When PtAl2 (platinum dialuminide) [P-3m1] is calculated with EAM (force field) (remark: doubtful: it relaxed to a cell whose proportions differ from the given one's by over 8%), the lowest optical phonon at the zone centre (negative if imaginary) is 97.23 cm⁻¹.

We ran PBE on CoLaMg4 [P-62m] and found that its lattice constant a is 10.29 Å and its lattice constant c is 4.422 Å.

When MoWTe4 [Pm] ((001)-plane biaxial strain: +3%) is calculated with PBE+D3(BJ), the density of states within about 0.4 eV of the Fermi level is 0.369 states/eV per atom, the energy relative to the unstrained cell is 21.73 meV/atom and the mean in-plane stress, positive in tension is 4.708 GPa.

When NbTaK2O6 [P4/mmm] is calculated with MACE-MPA-0 (machine-learned potential) (remark: without LO-TO splitting), the top optical phonon is 831 cm-1.

We ran RPBE on MoVN2 [P4/mmm] and found that its net moment is 0.17 μB/atom.

When a 2D sheet of Mo4Se7S (+2% in-plane biaxial strain) is calculated with GFN1-xTB (tight binding), the hole mass (harmonic mean over directions) is 1.607 m_e, the energy relative to the unstrained cell is 7.533 meV/atom and the mean in-plane stress, positive in tension is 1.798 N/m.

We ran vdW-DF-cx on K2NiF4-type Ca2SiO4 [I4/mmm] (+2% biaxial strain in the (110) plane) and found that its calculated smallest direct gap is 5.071 eV.

In the lab, LiNO3 (R-3c) shows a = 4.692, c = 15.22 Å and a density of 2.38 g/cm³ (given as specific gravity). We ran PBEsol on LiNO3 (lithium nitrate) [R-3c] and found that its lattice constant a is 4.688 Å, its lattice constant c is 14.89 Å, its density is 2.424 g/cm³ and its mean distance to the nearest neighbour is 1.435 Å.